DFT results

PET-MAD corrected by r2SCAN+rVV10, by classical dynamics predicts that AgNbMoS4 (Cmcm) (element: Ag, temperature: 600, vacancies: 0) has a logarithm of the silver tracer diffusion coefficient D* (or its upper limit) in the pristine crystal at 600 K of -4.58 log₁₀ of cm²/s, a log₁₀ Ag-ion conductivity (or upper bound) of the defect-free crystal at 600 K from MD with a DFT-corrected potential of 0.17 S/cm and an Arrhenius activation energy of silver diffusivity in the pristine bulk crystal from MD simulations using a DFT-corrected machine-learning potential of 0.16 eV.
HSE06+D3 gives Pb2UO5 (#14) a calculated minimum direct band gap of 3.13 eV, a calculated SOC-corrected band gap of 2.93 eV, a density ρ of 9.39 g/cm³ and an energy above the convex hull of competing phases of 14 meV atom⁻¹.
r2SCAN+rVV10 predicts that bcc barium has a heat of formation of 0.00 eV atom⁻¹.
DFT-r2SCAN predicts that ZnGe2P2 (#141) has a shear modulus G of 52 GPa and an E of 128 GPa.
DFT-r2SCAN gives CeNbC2 (#62) a heat of formation of -0.49 eV atom⁻¹.
DFT-r2SCAN gives Ta3Ir2PtAl2Sb (#119) a net magnetic moment μ of 0.00 μ_B/atom.
DFT-r2SCAN predicts that LiMgZn2AlSe5 (#156) has a density ρ of 4.24 g/cm³ and an energy of cohesion of 3.28 eV atom⁻¹.
DFT-r2SCAN gives Sr5PbIr4O18 (#1) a K0 of 71 GPa.
r2SCAN+U gives Ba4La8Zn3SnO20 (#3) a calculated SOC-corrected band gap of 2.41 eV.
band alignment in G0W0 (on r2SCAN's bands) gives the indium arsenate (010) surface (#60) an IP (G0W0) of 10.18 eV and an E_vac − E_CBM (G0W0, most stable face) of 5.98 eV.
DFT-r2SCAN predicts that the (411) surface of VPt8 (I4/mmm) has a vacuum work function of 5.37 eV.
r2SCAN+rVV10 gives CsTaMoSe2S2 (#25) a shear modulus G of 25 GPa and an E of 65 GPa.
DFT-r2SCAN predicts that orthorhombic perovskite SrTcO3 (#62) has a density ρ of 6.27 g/cm³, an energy above the convex hull of competing phases of -61 meV atom⁻¹ and an energy of cohesion of 5.74 eV atom⁻¹.
r2SCAN+rVV10 gives RbLiO (#64) a K0 of 38 GPa.
r2SCAN+rVV10, against HSE06's band edges gives a magnesium dopant on a lanthanum site in BaLaBiBeS5 (#19) a donor energy level below the bottom of the conduction band of 2.08 eV and a magnesium acceptor depth relative to the valence band edge of 0.68 eV.
DFT-r2SCAN predicts that Sc6Ni13Pt3Si7 (#160) has a shear modulus G of 82 GPa and an E of 212 GPa.